DFT results

ilmenite-type ZnSnO<sub>3</sub> (R-3) by DFT-HSE06 (remark: doubtful: it includes the strain energy of another functional's geometry) → ΔE (vs. R32 phase) -6.84 meV per atom